First-principles data

When monoclinic ZrCl$_4$ (zirconium tetrachloride) in P2/c, monoclinic (ε_[010] = -1.5%, uniaxial) is calculated with PBE0@PBE, the calculated smallest direct gap is 5.912 eV.
When orthorhombic K$_2$AgBi in Cmcm, orthorhombic (ε_[100] = -0.75%, uniaxial) is calculated with HSE06@PBE, the calculated smallest direct gap is 1.484 eV.
When tetragonal Rb$_2$PbCdCl$_6$ in P4/mmm, tetragonal (external pressure of 4.5 GPa) is calculated with SCAN, the calculated smallest direct gap is 2.168 eV.
We ran DFT (PBEsol) on monoclinic Ga$_4$Al$_3$As$_7$ in Cm, monoclinic (Cm site ordering, fraction of unlike pairs = 52%) and found that its calculated smallest direct gap is 1.001 eV.
When rhombohedral Al$_2$PSb in R3m, rhombohedral (fixed Al$_2$PAs cell) is calculated with PBE+D3(BJ) (remark: doubtful: the gap is so narrow that the bands may be crossed or inverted), the calculated smallest direct gap is 0.731 eV.
When K2TlScBr6 in Fm-3m (at 8 GPa) is calculated with WC, the calculated smallest direct gap is 1.679 eV.
We ran HSE06@PBE on HfZrO4 in P21 and found that its calculated smallest direct gap is 5.702 eV.
When trigonal Al$_3$PAs$_2$ in P3m1, trigonal is calculated with DFT (PBE), the calculated smallest direct gap is 2.010 eV.